Calculated properties

According to DD-RSH-CAM, a Rh-for-Zr substitution in ordered Hf<sub>0.5</sub>Zr<sub>0.5</sub>O<sub>2</sub> (#2) (alloy with ordered site occupancies) (remark: this charge state isn't settled) has a nearest-neighbour Rh–O distance, charge state 0 of 1.90 Å, an off-center displacement of Rh (charge state 0) of 0.24 Å, a nearest-neighbour Rh–O distance, charge state -1 of 1.96 Å, an off-center displacement of Rh (charge state -1) of 0.29 Å, a nearest-neighbour Rh–O distance, charge state -2 of 2.00 Å and an off-center displacement of Rh (charge state -2) of 0.33 Å.

According to HSE06, Rh on Ti's site in tetragonal PbTiO3 (P4mm) has a nearest-neighbour Rh–O distance, charge state +1 of 1.74 Å, an off-center displacement of Rh (charge state +1) of 0.34 Å, a nearest-neighbour Rh–O distance, charge state 0 of 1.83 Å, an off-center displacement of Rh (charge state 0) of 0.33 Å, a nearest-neighbour Rh–O distance, charge state -1 of 1.99 Å and an off-center displacement of Rh (charge state -1) of 0.35 Å.